Simulation summary

compound; space group; theory; net moment [μB per atom]
FeIr5; Cmmm; r2SCAN; 0.00
half-Heusler LiCaAs; F-43m; HSE06; 0.00
Sc2WN4; Imma; r2SCAN+rVV10; 0.00
Mg₂Hf₃Ta₂N₈H₂; #166; r2SCAN; 0.00
Ag₃RuS₈; #148; r2SCAN+rVV10; 0.00
La₆Mg₅Ti₅O₂₄; #2; r2SCAN; 0.00
CaCu₂O₃; #65; r2SCAN+U+rVV10; 0.00
Sn₂BiF; #11; r2SCAN+rVV10; 0.00
lithium fluoride; -; r2SCAN0; 0.00
Mg₅MnV₂O₈; #6; r2SCAN+U; 0.00
NaTlRhMo₂O₃(PO₄)₃; #11; r2SCAN+U; 0.00
Zn3HfPN5; P21; r2SCAN+rVV10; 0.00